Simulation summary

## HfMnAg (I4mm)
MS-PBEl results
enthalpy of formation: -0.02 eV per atom

## Sr₄AuZn₃ (Pmm2), -3% biaxial strain parallel to (001)
vdW-DF-C09 results
electronic density of states near the Fermi level (within about 0.2 eV): 0.694 states/eV per atom
average in-plane normal stress (+ tensile, − compressive): -1.759 GPa

## Pr2Fe2O3Se2 (I4/mmm), -3% biaxial strain in the (001) plane
DFT (r2SCAN) results
cell volume per atom: 16.4 Å³/atom

## Y6OsO12 (R-3)
optPBE-vdW results
net magnetic moment μ: 0.11 μ_B/atom

## AgZn₅ (I4/mcm)
PET-MAD-S 1.6 (machine-learned potential) results
remark: without LO-TO splitting
maximum zone-center phonon frequency (no LO-TO splitting): 262 cm⁻¹

## Ag₂PbSnO₄ (P-6m2), at 12 GPa
DFT-PBEsol results
cell volume per atom: 14.9 Å³/atom

## C₁₄H₄S₁₂ (P-1), -2% biaxial strain parallel to (001)
mTASK results
me*: 2.54 m0

## Na₂SiSe₃ (Cmc2₁), +1% biaxial strain parallel to (001)
DFT-PBEsol results
me*: 0.29 m0

## CrVO4-type PVO₄ (Cmcm), magnetic ordering: 90° spiral
DFT-PBEsol results
theoretical VBM–CBM gap: 0.00 eV

## Mg₆SnSSe₆ (R3m)
DFT-PBEsol results
theoretical Eg^dir: 1.589 eV

## PbTiH₄ (R-3m)
MACE-MPA-0 (machine-learned potential) results
remark: without LO-TO splitting
maximum zone-center phonon frequency (no LO-TO splitting): 1368 cm⁻¹

## VNiSi (P63/mmc)
hybrid DFT (HSE06) results
enthalpy of formation: -0.53 eV per atom